First-principles data

Crystal; Case; Theory; Remark; Result
tetragonal PbTiO3 (100)/Sb2S3 (101) heterostructure; -; r²SCAN+rVV10 with HSE06 band edges; -; "valence offset (film less substrate) -1.15 eV; conduction offset (film less substrate) -0.08 eV"
bilayer with PtSeS on top of PtSTe; -; HSE06 with r²SCAN's spin-orbit shift; -; "computed lower sheet's gap 1.230 eV; computed upper sheet's gap 2.111 eV"
ScPd3/InP (001); -; r²SCAN; -; interface energy 0.27 J/m²
Sc5Si3/Si (001), with segregated S; -; r²SCAN; -; interface energy 0.36 J/m²
Ga_Si at the C49-TiSi2(021)/Si(110) interface; 1.19 x 10^14 cm^-2; r²SCAN; "an idealized interface; this method failed its lab check"; shift of the electron barrier (doped less clean) 0.11 eV
film of PtSi (101) on Cr (111); -; r²SCAN+rVV10; -; "work of separation 3.99 J/m²; shortest distance across 2.42 Å; contact potential 1.33 eV"
LaxY1−xGaO3 (x = 0.5)/NaNbO3 grown on NaNbO3(001); -; a dielectric-dependent hybrid + SOC; this method failed a lab check: barrier for electrons; electron barrier from the first layer into the second -2.499 eV
trigonal boria-structured B2O3 (01−11)–Cu (001) interface; -; r²SCAN+rVV10; -; spacing 2.31 Å
Sb on CdS(000-1); -; r²SCAN with HSE06 band edges; "this method failed a lab check: a barrier's change between two contacts on one III–V crystal; this method failed a lab check: a barrier's change between two nitrides or other such compounds on Si or Ge"; "electron barrier 1.34 eV; hole barrier 0.82 eV"
Mo2N on InAlP2(001); -; r²SCAN with HSE06 band edges; this method failed its lab check; "electron barrier 1.26 eV; hole barrier 0.97 eV"
Si in place of Ga at the interface of Au(001) on β-Ga2O3(100); 2.83×10¹⁴ per cm²; r²SCAN; "a lone dopant may differ; an idealized interface; this method failed its lab check on Si and Ge"; "energy relative to the main interface site (in place of Ga, in the interior of β-Ga2O3) 0.72 eV; energy relative to the main interface site (in place of Ga, in the sixth atomic layer of β-Ga2O3) 1.38 eV; energy relative to the main interface site (in place of Ga, in the fourth atomic layer of β-Ga2O3) 0.13 eV; energy relative to the main interface site (in place of Ga, in the second atomic layer of β-Ga2O3) 0.00 eV; energy relative to the main interface site (in place of Ga, in the first atomic layer of β-Ga2O3) 0.91 eV"
film of TiO (20-1) on PdCoO2 (01-12); -; r²SCAN+rVV10; -; "work of separation 3.10 J/m²; shortest distance across 2.04 Å; contact potential -2.18 eV"
Sc2O3 (100)/SrO (100) heterostructure; -; r²SCAN+rVV10 with HSE06 band edges; -; "valence offset (film less substrate) -0.96 eV; conduction offset (film less substrate) -0.05 eV"
B0.7Dy0.3O1.5/4H-SiC; -; dielectric-dependent PBE0; "a learned potential made the glass; 4f levels left out"; computed insulator gap 8.079 eV
PdCoO2/SiGe (001); -; r²SCAN; -; interface energy -3.91 J/m²
film of Bi2Al4O9 (010) on La2Si2O7 (011); -; r²SCAN+rVV10; -; "work of separation 1.10 J/m²; shortest distance across 2.39 Å; interface dipole 1.32 eV"
Dy0.8Al0.2O1.5/GaN; -; r²SCAN with hybrid band edges; "a learned potential made the glass; 4f levels left out"; hole barrier 1.329 eV
1L-phosphorene supported on Ag (111); -; r²SCAN+rVV10; -; "unrelaxed work of separation 0.863 J/m²; spacing 2.688 Å; work function of the contact 4.646 eV; change of vacuum level on adding the sheet -0.050 eV"
P6/mmm Li3N(10-10) on P42/nmc ZrO2(100); -; r²SCAN+rVV10 with HSE06 band edges; -; "valence offset (film less substrate) 2.19 eV; conduction offset (film less substrate) -1.50 eV"
film of Sr3V2O8 (0001) on CaPdF6 (01-12); -; r²SCAN+rVV10; -; "work of separation 0.73 J/m²; shortest distance across 2.32 Å; interface dipole -2.28 eV"
KxNa1−xTaO3 (x = 0.5)/LaAlxIn1−xO3 (x = 0.5) grown on SrTiO3(001); -; a dielectric-dependent hybrid + SOC; this method failed a lab check: barrier for electrons; electron barrier from the first layer into the second 2.443 eV
Cu3VSe4 (100)/NdSF (001) heterostructure; -; r²SCAN+rVV10 with HSE06 band edges; 4f levels left out; "valence offset (film less substrate) 1.18 eV; conduction offset (film less substrate) 0.82 eV"
film of TmTl (100) on Cu3VSe4 (100); -; r²SCAN+rVV10; this method failed a lab check: work of separation; work of separation 2.33 J/m²
ZnSe (100)/CuBr (100) heterostructure, fit 2; -; r²SCAN+rVV10; not checked against measurements; "valence offset (film less substrate) -1.37 eV; conduction offset (film less substrate) -0.47 eV"
LaRh3/SiGe (110); -; r²SCAN with HSE06 band edges; this method failed its lab check; "electron barrier 0.71 eV; hole barrier 0.32 eV"
F-43m ZnTe(111)B on P-3c1 Mg4Nb2O9(0001); -; r²SCAN+rVV10; -; "work of separation 1.08 J/m²; shortest distance across 1.98 Å; interface dipole 2.01 eV"
monolayer TiS3 on Al(110); -; r²SCAN+rVV10 with HSE06 band edges; "the sheet didn't stay whole; this method failed a lab check: a barrier's change between two contacts, against spectra"; "electron barrier 0.137 eV; hole barrier 0.979 eV"
Cd0.6875Mg0.3125Se0.9375Te0.0625/Hg0.4375Cd0.5625Se on MgSe0.6875Te0.3125(110); -; HSE06 + SOC; -; "electron barrier from the first layer into the second -0.839 eV; hole barrier from the first layer into the second -0.376 eV; computed first layer's gap 1.825 eV; computed second layer's gap 0.610 eV"
P-6m2 LiPd(10-10) on Fm-3m NbN(100); -; r²SCAN+rVV10; -; "work of separation 2.08 J/m²; shortest distance across 2.10 Å; contact potential 1.45 eV"
film of Mo (110) on NdPt2 (110); -; r²SCAN+rVV10; -; "work of separation 3.96 J/m²; shortest distance across 2.48 Å; contact potential 1.03 eV"
substitutional As on the N site at the In0.25Ga0.75N/GaN(0001) interface; 0.71 x 10^14 cm^-2; r²SCAN; -; "segregation energy (from the interior of GaN) -0.58 eV; segregation energy (from the interior of In0.25Ga0.75N) -0.07 eV; shift of the band offsets (In0.25Ga0.75N less GaN) -0.04 eV"
1L-WSi2N4 supported on 1T-TaSe2; -; r²SCAN+rVV10 with HSE06 band edges; this method failed a lab check: a barrier's change between two contacts, against spectra; "electron barrier 2.006 eV; hole barrier 0.688 eV"